{"compound": "shorted parallel-plate capacitor made of (0001)-oriented WZ Al₀.₆₇Sc₀.₃₃N and (111)-oriented, titanium-terminated TiN electrodes", "system": "8 cation planes thick, ordered alloy with zigzag chains of the rarer cation, rock-salt TiN strained to fit the film, abrupt single-domain model, with Pt in place of the metal of the electrode's first plane at its top interface, polarized toward the top interface, at the interface that the polarization points away from", "method": "r²SCAN+rVV10", "remark": "not checked against measurements; the electrode is strained by up to 5.6%; an electrode reconstructed", "areal density of N(film)–Ti(electrode) contacts [per nm²]": 25.3, "shortest N(film)–Ti(electrode) distance [Å]": 2.18, "avg. contact length, film N to electrode Ti [Å]": 2.29, "areal density of Al(film)–Ti(electrode) contacts [per nm²]": 14.5, "shortest Al(film)–Ti(electrode) distance [Å]": 2.63, "avg. contact length, film Al to electrode Ti [Å]": 2.86}